monoclinic In2ZnSnN4 in Pm
functional: TASK
remark: doubtful: the gap is so narrow that the bands may be inverted
electron effective mass: 0.06 m_0

orthorhombic Na2LiTlI4 in Cmmm
functional: LDA
electron effective mass: 0.34 m_0

orthorhombic CdZn3SeTeS2 in Pmm2
functional: LDA
electron effective mass: 0.11 m_0

Ba2MgSe2I2 in I4/mmm
functional: r²SCAN
electron effective mass: 0.46 m_0